| Formula | Space group | Case | Functional | Remark | Result |
|---|---|---|---|---|---|
| SnTe | Pm-3m | at 4 GPa | HSE06 | - | electronic density of states near the Fermi level (within about 0.2 eV) 0.574 states/eV per atom; average band velocity magnitude at EF 9.647 10⁵ m/s |
| CsRb3Cu2Sn2 | Pm | -0.5% isotropic strain within the (010) plane | PBEsol | - | electronic density of states near the Fermi level (within about 0.2 eV) 0.700 states/eV per atom; ΔE vs. the undeformed cell 0.218 meV atom⁻¹; mean in-plane stress σ∥ (positive = tensile) -0.143 GPa |
| HfZr4Zn | P4/mmm | +0.75% isotropic strain within the (100) plane | vdW-DF-cx | - | electronic density of states near the Fermi level (within about 0.2 eV) 1.328 states/eV per atom |
| Pd3Si | Pm-3m | cell parameters taken from Ni3Si | r2SCAN+SOC | - | electronic density of states near the Fermi level (within about 0.2 eV) 0.248 states/eV per atom |
| Sc3Rh2Pt | P4/mmm | ε_biax = -3% in the (001) plane, all other strains zero | PBEsol | doubtful: the k-mesh, or the interpolation on it, may be too coarse | electronic density of states near the Fermi level (within about 0.2 eV) 0.427 states/eV per atom; ΔE vs. the undeformed cell 34.45 meV atom⁻¹; mean in-plane stress σ∥ (positive = tensile) -11.76 GPa |
| Mn3O | P6322 | - | rMS-RPBEl | not the ground state | electronic density of states near the Fermi level (within about 0.2 eV) 0.753 states/eV per atom; near-EF spin polarization -35.82 %; maximum local spin moment 3.819 Bohr magnetons |
| SrCuSb2 | P4/nmm | - | OFR2 | - | electronic density of states near the Fermi level (within about 0.2 eV) 0.464 states/eV per atom |
| NbMoCr2N2 | P4mm | - | r2SCAN | - | electronic density of states near the Fermi level (within about 0.2 eV) 0.386 states/eV per atom |
| V3S2Se4 | P3m1 | on the lattice of Mo3S2Se4 | HSE06+D3(BJ) | - | electronic density of states near the Fermi level (within about 0.2 eV) 0.037 states/eV per atom; maximum local spin moment 1.239 Bohr magnetons |
| Zr2C | P-3m1 | - | HSE06 | - | electronic density of states near the Fermi level (within about 0.2 eV) 0.376 states/eV per atom; average band velocity magnitude at EF 4.737 10⁵ m/s |
| BaTiP2 | R-3m | - | rev-vdW-DF2 | - | electronic density of states near the Fermi level (within about 0.2 eV) 0.278 states/eV per atom; average band velocity magnitude at EF 4.770 10⁵ m/s |
| Ti5V2 | I4/mmm | - | r2SCAN | - | electronic density of states near the Fermi level (within about 0.2 eV) 1.589 states/eV per atom |